Within PBE+D3(BJ), TaWS2Se2 [P3m1, trigonal] (ε_biax = -1.5% in the (0001) plane) is found to have a volume of 18.8 Å³ per atom.

Within DFT (PBEsol), m-Ni4B3 is found to have a formation energy of -0.38 eV per atom. In experiments on Ni4B3 (orthorhombic, Pnma), the formation enthalpy is -0.2652 eV/atom (298 K).

MoSnS4 [P-4m2, tetragonal] was studied in MACE-MPA-0 (machine-learned potential) (remark: doubtful; without LO-TO splitting), where its highest zone-center phonon equals 283 cm⁻¹.

Within DFT (PBEsol), TlInClBr [P4mm, tetragonal] is found to have a lattice constant a of 3.825 Å, a lattice constant c of 7.639 Å, a density of 6.457 g/cm³ and a mean distance to the nearest neighbour of 3.277 Å.